Crystal	Space group	Theory	Result
BaSr2VF8	P2/m, monoclinic	r²SCAN+U	magnetic moment per atom 0.00 μ_B/atom
Sc6Ge2SeS3	C2/m, monoclinic	r2SCAN	average Bader charge of Sc 1.63 e; average Bader charge of Ge -1.87 e; average Bader charge of Se -1.44 e; average Bader charge of S -1.54 e
Cu2Au6Ge	C2/m, monoclinic	r2SCAN	average Bader volume of Cu 11.6 Å3; average Bader volume of Au 18.1 Å3; average Bader volume of Ge 14.4 Å3
MnPaSeS2	P2_1/m, monoclinic	r2SCAN	effective hole mass parallel to b 1.9 mₑ; effective hole mass along the crystallographic c axis 2.1 mₑ; mh* (⊥ bc plane) 37 mₑ
Sr6TeSe3S2	C2/m, monoclinic	HSE06	calculated lowest direct bandgap 2.88 eV; calculated band gap in the presence of spin-orbit coupling 2.61 eV; calculated lowest direct energy gap with spin–orbit effects 2.73 eV
RhPtGaAl	P4mm, tetragonal	r2SCAN	optical absorption per unit volume of a small spherical particle in water between 400 and 700 nm 23 μm²/μm³; optical absorption per unit volume of a small spherical particle in water between 700 and 1350 nm 5.5 μm²/μm³
MnPt6Al	P4/mmm, tetragonal	r2SCAN	interband part of Im ε(ω) at a photon energy of 3 eV 17; interband part of Im ε(ω) at a photon energy of 5 eV 5.4
ScMgCo	Cmcm, orthorhombic	r2SCAN	interband part of Im ε(ω) at a photon energy of 0.5 eV 37; interband part of Im ε(ω) at a photon energy of 0.75 eV 26; interband part of Im ε(ω) at a photon energy of 1 eV 30; interband part of Im ε(ω) at a photon energy of 1.25 eV 34; interband part of Im ε(ω) at a photon energy of 1.5 eV 30; interband part of Im ε(ω) at a photon energy of 2 eV 20